Simulation summary

crystal; theory; minimum adsorbate–surface Si–Cu distance [Å]; maximum C-H bond length within the adsorbate [Å]; internal C-C bond length of the adsorbate [Å]; length of the C–Si bond in the adsorbed state [Å]
SiCHCH2 on Cu(111); rev-vdW-DF2; 2.26; 1.10; 1.34; 1.85